DFT results

r²SCAN gives an O atom (bonded to 3 Ga; 2.27 Å from the defect) at an O vacancy with one H 2.9 Å away (charge -1; as H on metal; the missing O was bonded to 4 Ga; the metals nearest to the vacant site are Ga at 1.4 Å, Ga at 1.5 Å, Ga at 2.4 Å, Ga at 3.5 Å and Ga at 3.8 Å) in amorphous In-Ga-O with In:Ga = 1:5 (remark: not checked against measurements; a learned potential made the glass; metals trap two of the electrons, and in HSE06 such forms are almost never as stable as charge +1; without the cell's charged background, about 0.2 eV higher per unit of positive charge; with the core hole its sign may differ) an initial-state O 1s binding-energy shift (relative to its element's mean in the defect-free film) of -0.18 eV and an initial-state O 1s binding-energy shift (relative to the same atom without the defect) of -0.70 eV. r2SCAN on HSE06 geometries predicts that a defect pair of substitutional La on the Hf site and substitutional Nb on the Hf site in monoclinic hafnium(IV) oxide in P21/c, monoclinic (charge -1, spin 1/2, about C1 symmetry, nucleus: Hf with 7 O at 2.04 to 2.25 Å, 3.51 Å from the atom with the most spin) (remark: hardly checked against measurements for such a metal; the isotropic part lacks core polarization) has an isotropic ¹⁷⁷Hf hyperfine coupling a of 5.86 MHz and an axial ¹⁷⁷Hf hyperfine coupling b (A∥ = a + 2b) of 0.22 MHz. PBE0-D4//rev-vdW-DF2 predicts that the sublimation Ga2(C12H26N2O2)2(Me)2(s) → Ga2(C12H26N2O2)2(Me)2(g) (C12H26N2O2 has SMILES CN(C)CCN(CC(C)(C)[O-])CC(C)(C)[O-]) (molecular solid, P21/c, 2 f.u. per primitive cell, assumed isostructural with the aluminum analogue) (remark: the same calculation in rev-vdW-DF2 missed its lab check on differences between like compounds) has a static sublimation energy (no vibrations) of 150.7 kJ/mol, a sublimation enthalpy at 298 K (estimated as the static energy minus 2RT) of 145.8 kJ/mol and a D4 dispersion part of the static sublimation energy of 167.2 kJ/mol. BEEF-vdW on rev-vdW-DF2 geometries predicts that an ordered monolayer of the carboxylic acid C12H22O2 (R-COOH → RCOO* + ½ H2, R = undec-10-enyl) on bare Al(111) (3.63 molecules per nm², 1 per cell) (remark: not checked against measurements; a thicker slab binds a little more weakly) has a reaction energy per molecule (from the uncoated surface and the gas, negative if favourable) of -2.31 eV. GGA-PBEsol gives diffusion of the pair of substitutional P and a vacancy on Si sites along the (113) twin boundary in C54 TiSi2 (axis convention a < b < c (shortest to longest)) (remark: not checked against measurements) a migration barrier (along [1-10]) of 1.39 eV, a migration barrier in the easiest direction minus the bulk's of 0.72 eV and a migration barrier in the easiest direction minus the bulk's, plus the segregation energy of -1.21 eV. ωB97M-V/C-PCM//B3LYP-D4 gives HO2⁻ cleavage of the Si–N bond in Si(NH2)F2–N(SiH3)2 (Si3N4 cluster model) in aqueous solution, without O–O bond scission (microsolvated by 3 extra waters, 1 mol/L etchant, associative route) (remark: this method missed its lab check) a Gibbs energy of the fifth transition state relative to the separated reactants (H transfer, 25 °C) of -12.8 kJ/mol, a Gibbs energy of the fifth intermediate relative to the separated reactants (adduct, 25 °C) of -14.1 kJ/mol, a Gibbs energy of the sixth transition state relative to the separated reactants (Si-N breaks, 25 °C) of -4.2 kJ/mol and a Gibbs energy of the product complex relative to the separated reactants (25 °C) of -74.8 kJ/mol. GGA-PBEsol gives the band of the skeletal bend at Si bonded to C, N and two O (mixed with the Si-C stretch of C bonded to two C and Si; the highest in wavenumber of 3 such; one mode per cell) at the reacting site after the step N-H* + SiPh(OMe)3 → N-SiPh(OMe)2* + MeOH on (0001) face of beta-Si3N4 carrying 6.0 NH2 sites and 6.0 NH sites per nm² (cell covering 1.5 square nanometres) (remark: not checked against measurements; the product may have lower forms) an infrared intensity (per cell, field normal to the surface) of 1.7 km/mol. r2SCAN+rVV10 on rev-vdW-DF2 geometries gives an ordered monolayer of the phosphonic acid C10H6F17O3P (R-PO(OH)2 → RPO3H* + ½ H2, R = 1H,1H,2H,2H-perfluorodecyl) on pristine Ti(0001) (areal density 3.37 nm⁻², 1-molecule supercell) (remark: not checked against measurements; r2SCAN+rVV10's magnetism here may be an artefact) a work function of the uncoated surface of 4.63 eV.